{"formula": "rhombohedral Mo2BaRb2O8", "sg": "R-3m", "xc": "r2SCAN+rVV10", "incompressibility [GPa]": 43}
{"formula": "orthorhombic OsMoB", "sg": "Pnma", "xc": "GGA-PBE", "incompressibility [GPa]": 321}
{"formula": "tetragonal HgPbTl2Se4", "sg": "I-42m", "xc": "r2SCAN+rVV10", "incompressibility [GPa]": 30}
{"formula": "orthorhombic HfNBr (hafnium nitride bromide)", "sg": "Pmmn", "xc": "GGA-PBE", "calculated Eg (direct) [eV]": 2.10}
{"formula": "monoclinic PdFeCu3O8", "sg": "Cm", "xc": "r²SCAN", "mean atomic volume [Å^3/atom]": 10.8}
{"formula": "tetragonal YVO4 (yttrium orthovanadate)", "sg": "I4_1/amd", "experiment": "density = 4.25 g/cm³ (zircon type, synthetic)", "xc": "r2SCAN+U", "density [g/cm³]": 4.24, "energy relative to competing phases [meV/atom]": -199}
{"formula": "Li2MgSnS4", "sg": "Pmn21", "xc": "r2SCAN+rVV10", "total magnetic moment per atom [μ_B/atom]": 0.00}
{"formula": "orthorhombic Nb3CeO9", "sg": "Ima2", "xc": "r2SCAN+U", "mean atomic volume [Å^3/atom]": 14.0}